Calculated properties

1. Cu2SnBr6 (space group R-3): hybrid DFT (HSE06) calculated band-gap energy 1.37 eV